compound; symmetry; functional; valence band maximum below the vacuum level [eV]
BaClF5(1 0 0); I4/mcm, No. 140; DFT-r2SCAN; 6.71